According to DFT (LDA), stannite Cu2MnSnSe4 (space group I-42m) (-1% biaxial strain in the (001) plane) has a total magnetic moment per atom of 0.61 Bohr magnetons per atom.
According to DFT-r2SCAN, Sc2Co2MnCuGe4 (space group C222, No. 21) has a total magnetic moment per atom of 0.59 Bohr magnetons per atom.
At the AM05 level, CdAg2VS4 (space group I-4) shows a total magnetic moment per atom of 0.13 Bohr magnetons per atom.
According to DFT-HSE06, Ni3Ag (space group Pm-3m, No. 221) (using the Ni3In cell parameters) has a total magnetic moment per atom of 0.58 Bohr magnetons per atom.
At the PBEsol+U level, MgCr2O5 (space group Cmcm, No. 63) (using the MgV2O5 cell parameters) shows a total magnetic moment per atom of 0.50 Bohr magnetons per atom.
According to AM05, MnRhPtGa (space group F-43m, No. 216) (using the MnRhPtAl cell parameters) has a total magnetic moment per atom of 1.13 Bohr magnetons per atom.
According to MS-B86bl, PrOF (space group P4/nmm, No. 129) has a total magnetic moment per atom of 0.67 Bohr magnetons per atom.
According to HISS, SmLa2O4Br (space group P4/mmm) has a total magnetic moment per atom of 0.62 Bohr magnetons per atom.